At the SevenNet-l3i5 (machine-learned potential) level, Ca6SiGeO2 in Fm-3m (remark: doubtful: the cell and its end members may not have kept one structure) shows a mixing energy relative to Ca3GeO and Ca3SiO in the Pm-3m structure of 0.975 meV/atom.
According to DFT (PBEsol), hexagonal RuPd5 in P-62m (remark: without LO-TO splitting) has a top zone-centre optical mode of 230 cm⁻¹.
According to DFT-LDA, trigonal La3Te2S in P-3m1 has a density of states within about 0.2 eV of the Fermi energy of 0.644 states/eV per atom.
At the PET-MAD-S 1.6 (machine-learned potential) level, trigonal FrLi3S2 in P-3m1 shows a Voigt–Reuss–Hill shear modulus of 3.05 GPa, an E_Hill of 8.02 GPa, an elastic constant C11 of 13.77 GPa, an elastic constant C12 of 7.04 GPa, an elastic constant C13 of 6.34 GPa and an elastic constant C33 of 6.27 GPa.
At the DFT-LDA level, hexagonal Ti3Ir2NiAl3 in P-62m (+4.5% biaxial strain parallel to (0001)) shows a volume per atom of 14.9 Å3/atom.
According to r²SCAN+D3(BJ), 1T-VS2 in P-3m1 (+3.38% [11-20]/[0001] shear strain) has a total magnetic moment per atom of 0.33 μB/atom.
According to DFT (r2SCAN), Gd2In in P63/mmc has a softest optical mode frequency at q = 0 (negative if unstable) of -28.62 cm⁻¹.
At the DFT (PBEsol) level, Ir5Pt in P4/mmm shows an elastic constant C33 of 571.9 GPa, an elastic constant C44 of 221.5 GPa, an intraband plasma frequency ωp (isotropic average) of 8.547 eV, an unscreened plasma energy in the basal plane of 8.911 eV, a c-axis Drude plasma frequency of 7.767 eV and a ρ0λ averaged over transport directions of 4.391 10⁻¹⁶ Ω m².
At the DFT (r2SCAN) level, orthorhombic LaLuO3 in Pnma (+2% biaxial strain parallel to (001)) shows a softest optical mode frequency at q = 0 (negative if unstable) of 77.53 cm⁻¹, an orientationally averaged electronic relative permittivity εr,∞ of 4.335 and a n∞ (orientational average) of 2.082.
According to DFT (PBEsol), ScAl4N5 in I-4m2 has an effective mass of electrons of 0.45 m₀.
According to DFT (r2SCAN), Al3PAs2 in P63mc (-3% uniaxial strain along [1-100]) has a lattice constant a of 3.878 Å, a length of lattice vector c of 19.60 Å, a density of 3.337 g/cm3, a mean nearest-neighbor separation of 2.393 Å, a shortest As–X distance (X in the first shell) of 2.412 Å and a longest As–neighbour distance in the first coordination sphere of 2.461 Å.
At the HSEsol level, trigonal Zr3V2NbN6 in P3m1 shows a calculated electronic band gap of 0.00 eV.
At the BEEF-vdW level, hexagonal Ni6GeSi2 in P-6 shows a density of states within about 0.2 eV of the Fermi energy of 0.352 states/eV per atom.
According to PBEsol+D3(BJ), In2GaAs2Sb in P1 has a calculated electronic band gap of 0.00 eV.
At the r²SCAN+rVV10 level, tetragonal FeTaO4 in I-4m2 (-2.4% biaxial strain parallel to (001)) (remark: doubtful: the result may have an error that comes from the set-up or the analysis) shows a largest local magnetic moment (spin contribution) of 3.912 Bohr magnetons. When unstrained FeTaO4 (P42/mnm) is measured, the ordered moment is 2.96 μB (for Fe, 77 K).
At the MACE-MPA-0+D3(BJ) (machine-learned potential) level, rhombohedral PtN2O2 in R-3m (+1.5% biaxial strain parallel to (0001)) shows a volume per atom of 15.1 Å3/atom.
At the r²SCAN+SOC level, orthorhombic Ti3PtB4 in Pmmm (cell parameters taken from V3PtB4) shows a density of states within about 0.2 eV of the Fermi energy of 0.345 states/eV per atom.
According to SCAN, alpha-MgH2 in P42/mnm (remark: doubtful: it includes the strain energy of another functional's geometry) has an E_form of -0.28 eV per atom. When MgH2 (P42/mnm) is measured, the formation enthalpy is -74.5 kJ/mol (rutile type, 298 K).
According to DFT (r2SCAN), monoclinic SiGe9 in Cm has a volume per atom of 22.5 Å3/atom.
According to PBEsol+D3(BJ), rhombohedral Mg2SnSiO6 in R3 (remark: doubtful) has a directional harmonic mean hole mass ⟨1/mh*⟩⁻¹ of 2.085 m₀.
At the SCAN+rVV10 level, tetragonal Mg2PdAg in P4/mmm shows a density of states within about 0.2 eV of the Fermi energy of 0.322 states/eV per atom.
According to DFT (r2SCAN), Ca2AuSn in P4/mmm has a density of states within about 0.2 eV of the Fermi energy of 0.409 states/eV per atom, an intraband plasma frequency ωp (isotropic average) of 5.711 eV, an unscreened plasma energy in the basal plane of 6.562 eV, a c-axis Drude plasma frequency of 3.421 eV, a ρ0λ averaged over transport directions of 14.19 10⁻¹⁶ Ω m² and a basal-plane ρλ of 10.70 10⁻¹⁶ Ω m².
According to DFT (PBEsol), orthorhombic MoW2N6 in C222 (remark: doubtful) has a static relative permittivity of 29.9.
According to hybrid DFT (HSE06), hexagonal PtCu2 in P-62m has an E_form of -0.10 eV per atom.